Computed values

Q: What does DFT-r2SCAN give for ScNbS4 (scandium niobium sulfide) in P2/c, No. 13?
A: The cell volume per atom is 20 A^3/atom.

Q: What does DFT-HSE06 give for Mg3SnSe4 in P4/mmm?
A: The lowest optical phonon frequency at Γ (imaginary shown as negative) is 51.16 cm⁻¹.

Q: What does DFT-r2SCAN give for the Mn-Pt-Cu compound MnPtCu2 in I4/mmm, No. 139?
A: The lowest optical phonon frequency at Γ (imaginary shown as negative) is 145.2 cm⁻¹.

Task: estimate the PBEsol+SOC result for AcZn2PN4 in I-42m, No. 121.
Answer: theoretical minimum direct band gap 1.476 eV

Q: What does DFT-PBEsol give for Li2Au2TiS4 (lithium gold titanium sulfide) in I-42m, No. 121?
A: The ε_s is 10.

In experiments on MgTe (phase not stated), the band gap is 3.5 eV (approximate).
Q: What does HSE06+D3(BJ) give for magnesium telluride in R-3m, No. 166?
A: The theoretical E_gap is 2.8 eV.

Q: What does PET-OMat-S (machine-learned potential) give for Zr2TiSi6 (zirconium titanium silicide) in C222, No. 21?
A: The lowest optical phonon frequency at Γ (imaginary shown as negative) is 107.3 cm⁻¹.

Q: What does MS2 give for Cu2CdSiS2Se2 in Fmm2, No. 42 (external pressure of 1 GPa)?
A: The theoretical E_gap is 1.0 eV.